Ga4ZnMgO8 (F-43m, no. 216), +2.4% biaxial strain in the (110) plane by SevenNet-l3i5 (machine-learned potential) -> energy relative to the unstrained structure 11.48 meV/atom, ⟨σ∥⟩ (tension positive) 6.984 GPa
CoRhFe2 (Cmcm, no. 63), +1.5% biaxial strain in the (001) plane by GGA-PBE (remark: doubtful) -> energy relative to the unstrained structure 5.514 meV/atom
CsCl-type NiBe, -1.6% biaxial strain in the (001) plane by GGA-PBE (remark: doubtful) -> energy relative to the unstrained structure 1.338 meV/atom
Cu3BaO4 (Cmmm, no. 65), +1% biaxial strain in the (001) plane by PET-OMat-S (machine-learned potential) -> energy relative to the unstrained structure 2.913 meV/atom, ⟨σ∥⟩ (tension positive) 2.963 GPa
Ge3Si3N8 (C2), +3% biaxial strain in the (001) plane, other dimensions held by GGA-PBEsol -> energy relative to the unstrained structure 30.38 meV/atom, ⟨σ∥⟩ (tension positive) 14.88 GPa
Al, +2% biaxial strain in the (001) plane, other dimensions held by GGA-PBEsol (remark: doubtful) -> energy relative to the unstrained structure 8.558 meV/atom
GaTl2InSe4 (P2/m, no. 10), +1.5% biaxial strain in the (001) plane, other dimensions held by GGA-PBEsol -> energy relative to the unstrained structure 3.509 meV/atom, ⟨σ∥⟩ (tension positive) 1.597 GPa
Te-I, +1% biaxial strain in the (0001) plane by LDA -> energy relative to the unstrained structure 0.924 meV/atom, ⟨σ∥⟩ (tension positive) 0.467 GPa
Cu7InO4 (P2/m, no. 10), -3% uniaxial strain along [001] by GGA-PBE -> energy relative to the unstrained structure 1.519 meV/atom, uniaxial normal stress (compression negative) -1.076 GPa
beta-Mn2V2O7 (C2/m), +3% biaxial strain in the (100) plane, other dimensions held by PET-OMat-S (machine-learned potential) -> energy relative to the unstrained structure 15.59 meV/atom, ⟨σ∥⟩ (tension positive) 5.811 GPa
VKSO6 (P2_12_12_1, no. 19), +5.4% shear strain between [100] and [010] by PET-OMAD-S (machine-learned potential) -> energy relative to the unstrained structure 1.634 meV/atom, shearing stress (τ) 0.659 GPa
t-HfO2, -3% biaxial strain in the (110) plane, other dimensions held by MACE-MPA-0 (machine-learned potential) -> energy relative to the unstrained structure 30.00 meV/atom, ⟨σ∥⟩ (tension positive) -15.58 GPa
GaLuO3 (P6_3/mmc, no. 194), -2.4% biaxial strain in the (11-20) plane by PET-MAD-S 1.6 (machine-learned potential) -> energy relative to the unstrained structure 11.97 meV/atom, ⟨σ∥⟩ (tension positive) -6.660 GPa
ZnCdTe2 (P3m1, no. 156), +2% biaxial strain in the (0001) plane, other dimensions held by bond-order (force field) -> energy relative to the unstrained structure 8.062 meV/atom, ⟨σ∥⟩ (tension positive) 1.988 GPa
NbTaLi2O6 (R-3, no. 148), +1.5% uniaxial strain along [0001] by MACE-MPA-0+D3(BJ) (machine-learned potential) -> energy relative to the unstrained structure 1.478 meV/atom, uniaxial normal stress (compression negative) 2.952 GPa
MgCdGa4O8 (F-43m), -2% uniaxial strain along [110] by GGA-PBEsol -> energy relative to the unstrained structure 2.662 meV/atom, uniaxial normal stress (compression negative) -3.741 GPa